Computed values

## Al (No. 225), shear plane (110), shear direction [001], remaining stresses zero
r2SCAN results
remark: not checked against measurements; in r2SCAN an instability sets in before the peak
γ_eng at τ_peak: 31.5 %